DFT results

crystal, symmetry, system, theory, remark, result
RuSi, #221, "freestanding 0.81-nm-diameter nanowire oriented along the [100] direction, 12-atom Ru6Si6 repeat unit, axial transport at 300 K", PBEsol on rescaled r²SCAN geometries, "not checked against measurements; functionals differ widely on its moments; its moments gain little, and may vanish with more k-points", ballistic conductance at -0.2 eV relative to the Fermi level 5.30 G₀; ballistic conductance at -0.1 eV relative to the Fermi level 6.90 G₀; ballistic conductance at +0.1 eV relative to the Fermi level 5.22 G₀; ballistic conductance at +0.2 eV relative to the Fermi level 5.09 G₀
monolayer WSSe (S-W-Se from bottom to top) on monolayer MoSe2 with AbA BcB stacking, -, "stacking written from the bottom layer up, anion sites capitalized, lattice mismatch fully accommodated by strain", r²SCAN+rVV10, not checked against measurements, E_VBM(Γ) − E_vac (top side) -4.761 eV; contribution of layer 1 from the bottom to the valence band maximum 47 %; contribution of layer 2 from the bottom to the valence band maximum 53 %; E_CBM(K) − E_vac (top side) -3.640 eV; CBM weight on layer 1 from the bottom 0.00 %; CBM weight on layer 2 from the bottom 100 %
wurtzite ZnO with Sn on 4.17% of the cation sites and compensating vacancies on 4.17% of the cation sites, -, "stress-free, one quasi-random Zn44Sn2O48 cell, single domain", DFT-LDA, "not checked against measurements; the gap is narrow, which makes responses unsure", "piezoelectric coefficient e33 1.84 C m⁻²; piezoelectric coefficient e31 -0.50 C m⁻²; piezoelectric coefficient e15 -0.47 C m⁻²; thin-film piezoelectric stress constant e31,f (clamped) -1.55 C m⁻²"
reaction RuF(NH2)(g) + e⁻ → RuF(g) + NH2⁻(g), -, -, ωB97M-V//ωB97X-D3(BJ), not checked against measurements, thermodynamic threshold (T = 0 K) 2.53 eV
α-cristobalite SiO2(101) with 4.9 single silanols per nm², -, "C atom (in C4H11N2, which has no bond to the surface; bonded to 2 N and C) of reacted N,N'-dimethylacetamidine (turned into C4H11N2 (with H from the slab, with no bond to the surface)), coverage 0.61 per nm²", HSE06 ΔSCF on r²SCAN+rVV10 geometries, "not checked against measurements; other products may be lower; less sure, as electrons probably drifted into a level that the hole pulls down", core-level C 1s binding-energy shift (relative to C bonded to 2 N and C in gaseous HMe-amd) 1.85 eV
a-SiO2/a-InGaZnO4 stack, -, "Ga vacancy with added H (charge -2; 2.9 Å into the amorphous InGaZnO4 from the interface; nearest its centre are H at 0.7 Å, O at 1.3 Å and O at 1.7 Å) in a stack", PBEsol on HSE06 geometries, atoms' shifts narrowly missed their lab check; one small model of the interface; includes a wider rearrangement of the stack, "defect-induced O 1s BE shift in the initial-state approximation (one atom, 3.4 Å from the defect center) -0.61 eV; defect-induced ΔEB(O 1s) (initial state, one atom 3.5 Å from the defect center, lower of 2 distinct values there) -0.46 eV; change in O 1s binding energy on introducing the defect (initial-state model, single atom, higher in value of 2 kinds of site 3.5 Å from the defect centre) -0.28 eV; defect-induced O 1s BE shift in the initial-state approximation (one atom, 3.6 Å from the defect center) -0.47 eV; defect-induced Ga 2p BE shift in the initial-state approximation (one atom, 3.8 Å from the defect center) -0.43 eV; defect-induced Ga 2p BE shift in the initial-state approximation (one atom, 3.9 Å from the defect center) -0.79 eV"
"In-Ga-Zn oxide (amorphous, 5:1:3 metal atomic ratio)", -, "Zn atom (bonded to 4 O; 2.89 Å from the defect) at interstitial H (charge -1; as a hydroxyl; nearest metals Zn at 2.4 Å, In at 2.6 Å, Zn at 2.6 Å, In at 2.7 Å and Zn at 2.9 Å)", r²SCAN, "such values missed their lab check; a learned potential made the glass; it may ionize in a larger cell; metals trap two of the electrons, and in HSE06 such forms are almost never as stable as charge +1; includes a lasting rearrangement of the glass", QCC C_Q for Zn-67 -16.7 MHz; quadrupole asymmetry parameter η 0.45
MgO, -, "C on the O site, charge +2, spin 1, about C2v symmetry, nucleus: C with 1 O at 1.39 Å and 4 Mg at 2.10 to 2.30 Å, part of the defect and with the most spin", r²SCAN on HSE06 geometries, this charge is never the stable one, Voronoi atomic spin population ρ 1.322 electrons
amorphous In-Ga oxide (In:Ga = 3:1), -, "In atom (bonded to 5 O; 3.74 Å from the defect) at an O vacancy (charge 0; the missing O was bonded to 2 In and 1 Ga; nearest metals Ga at 1.6 Å, In at 2.2 Å, In at 2.6 Å, Ga at 3.0 Å and In at 3.6 Å)", HSE06 on r²SCAN geometries, "such values missed their lab check, which had only other elements; a learned potential made the glass; the sign means little, as η is near 1", ¹¹⁵In C_Q -352 MHz
Ti vacancy on the Si/Ti-terminated (010) surface of FeB-type TiSi, -, "ideal, unreconstructed surface", RPBE + transition-state theory with r²SCAN vibrations, the same calculation in r2SCAN missed its lab check on pure metals' adatoms; uses lower magnetic states in which it wasn't relaxed; this ideal face wouldn't be stable in equilibrium, "log10 of the defect diffusivity along [001] in cm²/s at 300 °C -15.3; log10 of the surface mass-transport diffusivity δD (cm³/s) at 100 °C along [001], stoichiometric crystal -36.3; log10 of the surface mass-transport diffusivity δD (cm³/s) at 300 °C along [001], stoichiometric crystal -26.6; log10 of the surface mass-transport diffusivity δD (cm³/s) at 400 °C along [001], stoichiometric crystal -24.0"
"BuSH adsorbed on Ir(111), with a quarter layer of O in fcc hollows (2×2)", -, "adsorbed without dissociation, 0.98/nm²", r²SCAN+rVV10, -, "shortest S_ads–Ir_surf bond distance 2.33 Å; shortest S-H···O hydrogen bond length, from adsorbate H to acceptor O 2.22 Å; largest S-C bond length change upon adsorption 0.016 Å; largest S-H bond length change upon adsorption 0.011 Å"
bare Cu(111), -, "tetrakis(dimethylamido)hafnium adsorbed on a full inhibitor layer of hexanethiol (bound by HexSH → C6H13S* + ½ H2; 6.1 per nm²), 1.48 nm² cell", transition-state theory on optB88-vdW//r²SCAN+rVV10, not checked against measurements; with estimated vibrations, "lg(k_des/s⁻¹), molecular desorption, T = 150 °C 12.9"